the B2 C1 Ni2 Sc1(100) surface (I4/mmm) (8.4 Å slab) was studied in r²SCAN+rVV10, where its work function φ equals 4.45 eV.
Within DFT-r2SCAN, the (001) facet of palladium telluride Pd2Te (I4/mmm) (16.5 Å slab) is found to have a work function φ of 4.11 eV.
the gallium tantalum oxide GaTaO4 (Pna21) was studied in HSE12, where its calculated smallest direct gap equals 5.430 eV.
Within HSE03, a Ge atom occupying a Ga lattice site (site 4 of 9) in intermetallic Ir2Ga9 (Pc) (1/36 substitution) is found to have an electronic density of states near the Fermi level (within about 0.4 eV) of 0.187 states/eV per atom.
the intermetallic Hf6PdGa2(10-10) surface (P-62m) (6.7 Å slab) was studied in DFT-HSE06, where its electronic density of states near the Fermi level (within about 0.2 eV) equals 0.616 states/eV per atom.
The (001) facet of niobium nickel germanide NbNiGe (I4/mmm) (12.9 Å slab) was studied in r²SCAN-L, where its electronic density of states near the Fermi level (within about 0.2 eV) equals 0.817 states/eV per atom.
The (11-20) surface of Ti3CrN4 (R-3m) (7.4 Å film) was studied in DFT-PBEsol (remark: doubtful), where its work function φ equals 3.59 eV.
Neutral H at an interstitial site in cesium protactinium fluoride Cs2PaF7 (C2/c) (40-atom cell, μ_i = μ_i(pure element)) was studied in vdW-DF2 (remark: doubtful: it includes the strain energy of another functional's geometry), where its formation energy E_f equals 2.82 eV.
Within DFT-r2SCAN, intermetallic TaNbRu4Co2 (P4/mmm) is found to have an electronic density of states near the Fermi level (within about 0.4 eV) of 1.004 states/eV per atom.
intermetallic Ti5TaCo4 (P4/mmm) was studied in DFT-r2SCAN, where its a equals 2.987 angstrom, its unit cell dimension c equals 15.91 angstrom, its density equals 7.673 g/cc, its average nearest-neighbor distance equals 2.618 angstrom and its shortest interatomic contact equals 2.585 angstrom.
Ag substituting for Ti in TiSi2 (P3212) (1 in 9) was studied in DFT-r2SCAN, where its ΔE_sub equals 3.36 eV.
the intermetallic RuNi(11-20) surface (P3m1) (6.6 Å slab) was studied in DFT-PBEsol, where its work function φ equals 4.66 eV.